Calculated properties

When C24H14F12N4O8Rh2 in P-1 is calculated with r²SCAN+rVV10, the energy above the ground-state hull is 278 meV atom⁻¹, the cohesive energy (E_coh) is 5.06 eV/atom and the mass density is 2.10 g/cc.
We ran r²SCAN shifted to the HSE06 gap on lithiowodginite (LiTa3O8) and found that its photon energy at which the direct absorption coefficient reaches 1 μm⁻¹ is 5.30 eV, its calculated absorption onset relative to the band gap is 0.32 eV, its photon energy at which the direct absorption coefficient reaches 10 μm⁻¹ is 5.51 eV, its α_direct at λ = 589 nm is 0.00 per μm and its theoretical maximum power conversion efficiency of a 0.5 μm thick solar cell from direct absorption is 0.0 %.
When Sr2HfTcO6 in Fm-3m is calculated with DFT (r2SCAN), the net magnetic moment μ is 0.0 μB/atom.
When lanthanum rhodium palladium silicide (La2Rh3PdSi4) in P-4m2 is calculated with DFT (r2SCAN), the cell volume per atom is 18 Å^3/atom.
We ran DFT (r2SCAN) on the Y-Rh-Au-In compound Y2RhAuIn4 in Amm2 and found that its Y 4d contribution to N(EF) in states per eV per Y atom is 0.64, its Rh 4d contribution to N(EF) in states per eV per Rh atom is 0.33, its Au 5d contribution to N(EF) in states per eV per Au atom is 0.056, its In 5s contribution to N(EF) in states per eV per In atom is 0.026 and its In 5p contribution to N(EF) in states per eV per In atom is 0.26.
When the Mg-Ti-Pd compound Mg5TiPd6 in Cmmm is calculated with DFT (r2SCAN), the dNN(Mg–Pd) is 2.68 Å and the dNN(Ti–Pd) is 2.68 Å.
We ran DFT (r2SCAN) on nickel tin antimonide (Ni5SnSb) in P4/mmm and found that its bare intraband plasma frequency ħω_p is 3.94 eV, its minimum principal-axis bare plasma energy ħω_p,min is 3.60 eV, its lowest plasmon energy ħω_pl is 16.63 eV, its LSPR quality factor −ε′/ε″ (λ = 633 nm) is 0.67, its solar absorptance of an opaque sample is 36 % and its luminous transmittance T_lum for a 10 nm thin film is 33 %.
We ran DFT (r2SCAN) on AgScCr2O8·2H2O in P-1 and found that its mean Ag Bader volume is 18.5 Å³, its mean Sc Bader volume is 8.4 Å³, its mean Cr Bader volume is 7.1 Å³, its mean O Bader volume is 15.3 Å³ and its mean H Bader volume is 1.6 Å³.